Calculated properties

* Fe5Ni3 (space group P4/mmm): r2SCAN crystal density 8.30 g/cm3, energy relative to the most stable decomposition products 23 meV atom⁻¹, cohesive energy per atom 4.72 eV per atom, Fermi-level density of states 0.64 per eV per atom
* LaCrSb3 (space group Pbcm), (101) surface: r²SCAN+rVV10 surface energy 0.94 J/m^2
* HfTiO4 (space group P21212, No. 18), neon in an interstitial position: the study of a defect (r²SCAN, against HSE06's band edges) defect formation energy E_f (E_F at midgap, most favorable chemical potentials) 3.24 eV, interstitial formation energy at mid-gap (elemental reference) 3.24 eV
* CsDy2Ag3Te5 (space group Cmcm, No. 63), neutral missing tellurium atom: r²SCAN+rVV10 (remark: 4f moments left out) vacancy-induced change in total magnetic moment 0.00 μB
* GdO(NO2) (space group Aem2): HSE06 calculated minimum vertical gap between the valence and conduction bands 4.25 eV, calculated band gap in the presence of spin-orbit coupling 4.03 eV
* LiYB (space group Cmcm, No. 63): r2SCAN modulus of rigidity 27 GPa, E-modulus 63 GPa
* BaSr2In6O12 (space group P-6, No. 174): r2SCAN V/N 13.7 Å³ per atom
* La2IrGa (space group P21/m, No. 11): r²SCAN+rVV10 formation enthalpy -0.72 eV per atom
* Sc2C (space group P-3m1, No. 164): r2SCAN elongation of the equilibrium crystal shape 1, ECS flatness 1.37, area-averaged γ of the equilibrium crystal shape (ECS) 1.22 J/m^2, formation energy of a 5-nanometer particle -0.369 eV per atom
* Cu3Ta7O19 (space group P63/m, No. 176): r2SCAN crystal density 8.61 g/cm3, energy relative to the most stable decomposition products 20 meV atom⁻¹, cohesive energy per atom 6.86 eV per atom
* In3AsP2 (space group Cc, No. 9): r2SCAN V/N 26.6 Å³ per atom
* La3Pt4Zn7 (space group Immm, No. 71): r2SCAN formation enthalpy -0.73 eV per atom